[r2SCAN] Ba3TiTc2O9 (space group Amm2): maximum local magnetic moment = 1.49 μB, magnetization = 0.00 T, energy by which FM order is favored over the best competing order = -399 meV per magnetic atom
[r²SCAN+rVV10] lead(IV) oxide (space group R-3m): volumetric mass density = 10.26 g/cc, signed distance to the hull of all other phases (positive above) = 104 meV per atom, cohesive energy E_c = 3.86 eV atom⁻¹, DOS at the Fermi level = 0.04 per eV per atom; vs experiment: PbO2 (P42/mnm): cohesive energy 970.7 kJ/mol (298.15 K, atomisation enthalpy at 298 K); PbO2 (plattnerite, P42/mnm): density 9.375 g/cm³ (given as specific gravity)
[HSE06] CoPS (space group Pmn21): calculated band gap = 1.16 eV; vs experiment: CoPS (pyrite-type derivative, tetragonal): band gap 0.4 eV (298 K)
[PBE] ZrNb3Ru4 (space group Im-3m): volumetric mass density = 9.85 g/cc, signed distance to the hull of all other phases (positive above) = 31 meV per atom, cohesive energy E_c = 7.05 eV atom⁻¹, DOS at the Fermi level = 1.47 per eV per atom
[r2SCAN] NaAg4GaO4 (space group C2221), species: O2: decomposition energy per O2 released = 0.66 eV per molecule, first-step weight loss due to O2 release = 1.8 %
[r2SCAN] TiZnGa2 (space group P4/mmm): net spin moment = 0.00 μ_B/atom
[PBEsol] LaHf4Zn8 (space group P6/mmm): volumetric mass density = 10.07 g/cc, DOS at the Fermi level = 0.71 per eV per atom
[r2SCAN] Y3Co2Ni7 (space group R-3m): volumetric mass density = 7.72 g/cc, signed distance to the hull of all other phases (positive above) = 30 meV per atom, cohesive energy E_c = 4.81 eV atom⁻¹, DOS at the Fermi level = 0.72 per eV per atom
[r2SCAN] Li3Ca4Al2H9 (space group I4mm): formation energy per atom = -0.41 eV atom⁻¹
[r²SCAN+U] NiVO(AsO4) (space group C2/c) (remark: the magnetic order is undecided): net spin moment = 0.50 μ_B/atom
[r2SCAN] Rh3IrAl4 (space group I4/mmm): net spin moment = 0.00 μ_B/atom
[r2SCAN] MnWO4 (space group P2/c): net spin moment = 0.00 μ_B/atom
[r2SCAN] Pd2ZnAl2 (space group P-3m1): calculated band gap = 0.00 eV
[PBE] PrPt2O4 (space group I41/a): formation energy per atom = -1.53 eV atom⁻¹
[HSE06] Cs2Na2TeSe (space group P4mm): calculated band gap = 2.82 eV
[r2SCAN] Gd3CNH2 (space group R3m): maximum local magnetic moment = 6.95 μB, magnetization = 2.37 T, magnitude of the spin polarisation of the Fermi-level density of states = 100 %, energy by which FM order is favored over the best competing order = 0.5 meV per magnetic atom